Calculated properties

- Sc5Ru6Al [Immm]: r²SCAN absorptive part of the interband relative permittivity at 3 eV 14, absorptive part of the interband relative permittivity at 5 eV 14